Computed values

We ran RPBE on r²SCAN geometries on dissolved V in TiB2 (P6/mmm) (rich limits set by the pure elements or spontaneous vacancies, ignoring other compounds) (remark: the same calculation in r2SCAN missed its lab check; may not be converged with the cell's size; this route is in doubt) and found that its activation energy for Ti-vacancy-mediated diffusion at equilibrium under Ti-rich conditions, referenced to the most stable site is 10.55 eV and its equilibrium activation energy Q for diffusion via Ti vacancies in the B-rich limit, measured from its lowest-energy site is 7.45 eV.
When MoO₂I* → MoO₂* + I* on the Si-terminated Mo₅Si₃(110) surface is calculated with rev-vdW-DF2 (remark: this method missed its lab check; an earlier saddle may be higher; no saddle, and the path may rise further), the maximum energy along the proposed reaction path, relative to the adsorbed reactant is 0.30 eV.
We ran PBEsol on r²SCAN geometries on Zr on Ru's site in amorphous Ru70Ta30 (mean over sites) (remark: the same calculation in r2SCAN missed its lab check; a learned potential made the glass; some hops differ from the host atom's; only 2 sites gave a value; sites were chosen for an easy hop of the host's atom) and found that its activation energy offset from ruthenium self-diffusion by vacancy hopping (migration energy difference minus vacancy binding energy) is -1.36 eV.
We ran harmonic transition-state theory on rev-vdW-DF2 on the reaction ScCp3* → Sc(cyclo[CCHCHCHCH])Cp2* + H* on Sc/Si-terminated ScSi(010) (axes c < a < b) (remark: this method missed its lab check on barriers) and found that its base-10 logarithm of the reactive sticking coefficient at 300 °C is 0.0.
When Ir(C₂H₄)₂(acac) on Ir(211) with 5.5 H atoms nm⁻² preadsorbed (1.82 nm² cell, acac: acetylacetonate) is calculated with rev-vdW-DF2, the r_max(C–O), adsorbate-internal bonds is 1.40 angstrom.
We ran ωB97X-D3(BJ) on CH₄ oxidative addition at the (acac)Ir fragment to form (acac)IrH(CH₃) in the gas phase (acac: acetylacetonate) and found that its r_C–H (broken bond, product geometry) is 2.46 angstrom, its C-H Mayer BO (cleaved bond, product) is 0.00, its new Ir–C bond length in the product is 1.90 angstrom, its Ir-C Mayer BO (bond formed, product) is 1.26, its new Ir–H bond length in the product is 1.57 angstrom and its Ir-H Mayer BO (bond formed, product) is 0.96.
We ran r²SCAN+rVV10 on the reaction O-H* + O-ZnCl* → (O)2Zn* + HCl (later ligand exchange; following O-H* + ZnCl2 → O-ZnCl* + HCl; the grafted Zn is bonded to one O and one OH of the surface) on hydroxylated wurtzite ZnO(0001), with 5.6 bridging OH per nm² (1.08 nm² supercell) (remark: the polar slab has an unscreened field; the saddle may be that of another motion) and found that its saddle-point distance R(H···Cl) of the bond formed in the reaction is 1.28 angstrom, its saddle-point distance R(Zn···O) of the bond formed in the reaction is 1.75 angstrom, its TS bond length of the scissile O-H bond is 4.47 angstrom, its transition-state Zn-Cl bond length, shorter of the two bonds broken is 2.74 angstrom and its interatomic Zn-Cl distance at the TS for the longer of two bonds that break is 4.04 angstrom.
We ran RPBE on rescaled rev-vdW-DF2 geometries on subsurface interstitial H under the Si-terminated C49-TiSi₂(021) surface (axes a < c < b, 1.2 H atoms/nm², most stable site 2.37 to 4.73 Å deep) (remark: the same calculation in rev-vdW-DF2 missed its lab check on pure metals; the real surface would probably be partly covered by its own adatoms) and found that its incorporation energy of H with μ_H = ½ E(H₂) (gas-phase molecule, negative if exothermic) is 1.02 eV and its energy relative to adsorbed H is 1.25 eV.
When an O atom (bonded to O, and to As of the surface) of intact adsorbed O2 on pristine GaAs (110) facet (coverage = 0.74/nm2) is calculated with r²SCAN ΔSCF on r²SCAN+rVV10 geometries (remark: its lab check passed, but had no case like this; a bond of the surface opens; less sure, as electrons probably drifted into a level that the hole pulls down), the O 1s core ionization energy (relative to the vacuum level of the surface with no adsorbate, calibrated using one experimental peak) is 536.68 eV.
We ran transition-state theory on rev-vdW-DF2//r²SCAN+rVV10 on the reaction O-BCl2* + H2 → O-BHCl* + HCl (co-reactant's ligand exchange; following O-H* + BCl3 → O-BCl2* + HCl; the grafted B is bonded to one O of the surface) on α-cristobalite SiO₂(101) with a single-silanol density of 4.9 nm⁻² (1.63 nm² supercell) (remark: r2SCAN+rVV10 missed its lab check on barriers) and found that its log10 reaction rate (s⁻¹ per free site, from the gas, 1 Torr, 100 °C) is -17.3, its log10 reaction rate (s⁻¹ per free site, from the gas, 1 Torr, 200 °C) is -12.8, its log10 reaction rate (s⁻¹ per free site, from the gas, 1 Torr, 300 °C) is -9.9 and its log10 reaction rate (s⁻¹ per free site, from the gas, 1 Torr, 400 °C) is -7.9.
We ran r2SCAN on a Ga atom (bonded to 4 O; 3.58 Å from the defect) at an O vacancy (charge +2; the missing O was bonded to 2 Ga; nearest metals Ga at 1.6 Å, Ga at 2.7 Å, Zn at 2.8 Å, Ga at 3.1 Å and In at 3.5 Å) in amorphous multicomponent oxide with In, Ga and Zn cations in a mole ratio of 1:3:2 (remark: not checked against measurements; a learned potential made the glass; includes a lasting rearrangement of the glass; without the cell's charged background, about 0.2 eV higher per unit of positive charge; with the core hole its sign may differ) and found that its initial-state Ga 1s core-level binding energy shift relative to the Ga average in the defect-free film is 0.18 eV and its initial-state gallium 1s core-electron binding energy minus that of the same atom without the defect is 0.13 eV.
We ran binary-encounter-Bethe (BEB) theory on G0W0 levels//ωB97X-D3(BJ) on gaseous SiH(NSi2H6) (name: (disilylamido)hydridosilicon) (remark: not checked against measurements) and found that its total cross section for ionization by electron impact at 10 eV is 0.255 Å², its total cross section for ionization by electron impact at 12 eV is 0.898 Å², its total cross section for ionization by electron impact at 15 eV is 2.91 Å², its total cross section for ionization by electron impact at 20 eV is 6.68 Å², its total cross section for ionization by electron impact at 30 eV is 11.5 Å² and its total cross section for ionization by electron impact at 50 eV is 14.6 Å².
We ran r²SCAN ΔSCF on r²SCAN+rVV10 geometries on a C atom (bonded to H and 2 C; one of 4 alike) of intact adsorbed benzotriazole on clean, distorted cubic TaN(100) surface (coverage = 0.65/nm2) (remark: not checked against measurements; the thin slab distorts; the surface is metastable, as it has a lower form; the slab is probably too thin, so it may be 0.4 eV off) and found that its core-level C 1s binding-energy shift (relative to C bonded to H and 2 C in gaseous benzotriazole, a mean over 4 such atoms, after adding the adsorbate-free surface's work function) is -2.39 eV, its initial-state part of the C 1s shift (relative to C bonded to H and 2 C in gaseous benzotriazole, a mean over 4 such atoms, after adding the adsorbate-free surface's work function) is -0.27 eV and its final-state (screening) part of the C 1s shift (relative to C bonded to H and 2 C in gaseous benzotriazole, a mean over 4 such atoms, after adding the adsorbate-free surface's work function) is -2.12 eV.
When a Zn atom (bonded to 4 O; 3.55 Å from the defect) at interstitial H (charge -1; as H on metal; nearest metals Zn at 1.6 Å, Ga at 1.9 Å, Ga at 2.9 Å, Ga at 2.9 Å and Ga at 3.0 Å) in amorphous gallium-zinc oxide (2:1 Ga:Zn) is calculated with r2SCAN (remark: not checked against measurements; a learned potential made the glass; usually not the lowest form at this charge; without the cell's charged background, about 0.2 eV higher per unit of positive charge; with the core hole its sign may differ), the initial-state Zn 1s core-level binding energy shift relative to the Zn average in the defect-free film is -0.52 eV and the initial-state zinc 1s core-electron binding energy minus that of the same atom without the defect is 0.04 eV.
When gaseous BaI2 (name: barium diiodide) is calculated with binary-encounter-Bethe (BEB) theory on G0W0 levels//ωB97X-D3(BJ) (remark: not checked against measurements; too low, as an outer core shell is left out), the peak position of the electron-impact ionization cross section is 45 eV.
We ran r²SCAN+rVV10 on octafluorocyclobutane adsorbed on bare TiN(111), ending in Ti (intact molecule, surface coverage 1.08 nm^-2) (remark: the slab's magnetism is unchecked; the slab's magnetism is probably much exaggerated; at best metastable, as a reacted form is lower in r2SCAN+rVV10) and found that its q_ads (Bader, net) is -0.14 e, its work function change upon adsorption is -0.34 eV and its adsorbate magnetic moment, Hirshfeld spin analysis, magnitude is 0.06 μ_B.
We ran optB88-vdW//rev-vdW-DF2 on the decomposition of surface-bound COOH to surface-bound CO₂ and H on Ru(10-15) with 8.9 coadsorbed CO per nm² (surface cell area 1.35 nm²) (remark: not checked against measurements; the layer rearranges into a higher form than its reference, and a lower one may exist; the search may have missed a lower arrangement of the layer) and found that its reaction energy at infinite separation of the adsorbed species is -0.05 eV.
We ran r²SCAN+rVV10//rev-vdW-DF2 on the reaction Hf(CpH)* → Hf* + CpH* on Hf/N-terminated HfN(100) (remark: this method puts whole depositions too far uphill) and found that its reaction energy at infinite separation of the adsorbed species is 0.82 eV.
We ran rev-vdW-DF2 on Al–N(CH₃)₃ bond cleavage, Al(N(CH₃)₃)* → Al* + N(CH₃)₃*, on Al/Ru-terminated RuAl (110) and found that its stretched Al-N bond length in the TS geometry (bond breaking) is 3.87 angstrom, its ν_imag of the transition state (magnitude, slab frozen) is 63 cm-1, its net Bader charge of the adsorbate at the transition state is 0.91 e and its zero-point vibrational energy correction to the forward reaction barrier is -0.09 eV.
We ran ωB97M-V//ωB97X-D3(BJ) on gaseous MgCp(SiMe3) (name: (cyclopentadienyl)(trimethylsilyl)magnesium) (remark: not checked against measurements; the ion is at best metastable) and found that its adiabatic electron affinity is -0.07 eV and its vertical detachment energy of the anion is 0.44 eV.
When vacant N site near the boundary between Si₃N₄ and GaN(1-100) (layer: amorphous Si₃N₄, distance from interface 2: 5.2 Å, bonded atoms: 3 Si) is calculated with HISS (remark: one site in one model; its rebonding leaves an atom further out short of a bond; the same calculation in HSE06 missed its lab check), the E(+3/+1) − E_V, with E_V of GaN is 3.03 eV.
We ran rev-vdW-DF2 on Hf(MeCp)(CH3) adsorbed on Si-terminated HfSi(210) (axes b < c < a) and found that its total net Bader charge summed over the adsorbate atoms is 0.27 e, its adsorbate-induced work function change, one adsorbate per 1.07 nm² is -0.84 eV and its highest adsorbate normal-mode frequency (harmonic approximation) is 3139 cm-1.
We ran r2SCAN on a nearest-neighbor Mg(Zr)–Si(Zr) pair in monoclinic ZrO₂ (in the q = -2 charge state) and found that its Bader charge on a single O atom at 1.1 Å from the defect centre is -1.51 e, its Bader charge on a single O atom at 1.5 Å from the defect centre is -1.51 e, its average Bader charge of 2 O atoms 2.5 Å from the defect center is -1.34 e, its Bader charge on a single O atom at 2.6 Å from the defect centre is -1.50 e, its q_Bader(O) for one atom 2.8 Å from the defect center (lower of 2 distinct values at this distance) is -1.51 e and its Bader charge of one O atom 2.8 Å from the defect center (higher value of the 2 types at that distance) is -1.40 e.
We ran r2SCAN on Zn_Hf near the a-HfO₂/a-In₃GaZn₂O₈ interface (layer: amorphous HfO₂, distance from interface 1: 2.0 Å, bonded atoms: 8 O) (remark: one site in one model; a metastable level in HSE06; involves a charge at which the stack's own anions bond to each other; not converged with the cell's size; the same calculation in HSE06 missed its lab check) and found that its +2/+1 CTL referenced to the VBM of amorphous In₃GaZn₂O₈ is 0.63 eV.